Computed values

DFT-r2SCAN gives the (0001) face of ZrFe6Ge4 (space group R-3m, #166) (terminated by Ge over 3 Fe) a workfunction of 5.2 eV. r2SCAN+rVV10 gives the (1 1 0) face of anti-Th3P4-type Pr4Bi3 (terminated by a half-occupied layer of Bi over Pr) a workfunction of 3.5 eV. DFT-r2SCAN predicts that the (10-10) surface of SrV6O11 (space group P63/mmc) (ending in 2 O (out of SrVO4) over 4 V, SrVO4 and O) has a workfunction of 4.1 eV. DFT-r2SCAN gives the (001) surface of NiIr2 (space group Immm) (ending in Ir over Ir) a workfunction of 5.4 eV. r2SCAN+rVV10 gives the (0001) face of Bi2AsTe (space group R-3m, #166) (terminated by Te over Bi) a workfunction of 4.7 eV. DFT-r2SCAN gives the (0 0 1) face of Ti3MnFe2 (space group P4/mmm, #123) (terminated by Ti over Fe, Ti and Fe) a workfunction of 3.7 eV. DFT-r2SCAN predicts that the (10-10) surface of ZrRu6P4 (space group P-6m2) (ending in half a plane of Ru over 2 Ru) has a workfunction of 4.6 eV. DFT-r2SCAN gives the (0001) face of Au2Al2Sn (space group P63/mmc, #194) (terminated by a half-occupied layer of Sn over Au) a workfunction of 4.5 eV.